## gallium-I, (001) biaxial strain, ε_∥ = -4.5%, ε_⊥ = 0
GGA-PBEsol results
lowest zone-center optical phonon frequency (negative if imaginary): 96.33 1/cm

## SnTiSi2O8 (space group I-4m2)
SevenNet-l3i5 (machine-learned potential) results
lowest zone-center optical phonon frequency (negative if imaginary): 149.0 1/cm

## AlB2-type tantalum diboride (space group P6/mmm)
PW91 results
lowest zone-center optical phonon frequency (negative if imaginary): 400.6 1/cm

## ordered Ga0.5In0.5N (space group P3m1)
GGA-PBEsol results
lowest zone-center optical phonon frequency (negative if imaginary): 104.5 1/cm

## CdHgZnTe3 (space group P3m1), (0001) biaxial strain, ε = -1.2%
PET-MAD-S 1.6 (machine-learned potential) results
lowest zone-center optical phonon frequency (negative if imaginary): 24.36 1/cm

## LaHg2 (space group P6/mmm)
revPBE+D3(BJ) results
lowest zone-center optical phonon frequency (negative if imaginary): 45.20 1/cm

## PtMgO2 (space group R-3m)
SevenNet-l3i5 (machine-learned potential) results
lowest zone-center optical phonon frequency (negative if imaginary): 114.7 1/cm

## In2PAs (space group I-42d)
GGA-PBE results
lowest zone-center optical phonon frequency (negative if imaginary): 56.10 1/cm

## Ta2W3 (space group C2/m)
GGA-PBE results
lowest zone-center optical phonon frequency (negative if imaginary): 125.5 1/cm

## HfSSe (space group P2/m), (100) biaxial strain, ε = -3%
rev-vdW-DF2 results
lowest zone-center optical phonon frequency (negative if imaginary): 39.40 1/cm

## SnCdSeTe (space group R3m)
rVV10 results
lowest zone-center optical phonon frequency (negative if imaginary): 46.16 1/cm

## CrFe3O6 (space group R3)
PET-OMat-S (machine-learned potential) results
lowest zone-center optical phonon frequency (negative if imaginary): 177.1 1/cm